DFT results

formula & system & method & remark & lower limit of log10 of the uptake rate on Cu(111) over that on SiOCH (150 °C) & lower limit of log10 of the uptake rate on Cu(111) over that on SiOCH (250 °C) & lower limit of log10 of the uptake rate on Cu(111) over that on SiOCH (350 °C) & upper limit of log10 of the uptake rate on Cu(111) over that on SiOCH (150 °C) & upper limit of log10 of the uptake rate on Cu(111) over that on SiOCH (250 °C) & upper limit of log10 of the uptake rate on Cu(111) over that on SiOCH (350 °C) \\
\hline
pristine Cu(111) against a methylated amorphous SiO2 model of SiOCH bearing 2.8 Si-CH3 and 1.4 OH groups per nm² & initial uptake of tricarbonyl(1,3-cyclohexadiene)ruthenium with no inhibitor, precursor at 10 Pa & transition-state theory on optB88-vdW//r2SCAN+rVV10 (no better than guessing on published processes) & r2SCAN+rVV10 missed its lab check on sticking probabilities; first steps on ideal surfaces, not a film's selectivity; one patch of a glass that a learned potential made; the limits are for a further step that takes 1 s or no time; the slab may have a lower form; this approach missed its lab check on selectivity & 9.5 & 5.8 & 3.2 & 13.3 & 12.6 & 11.4 \\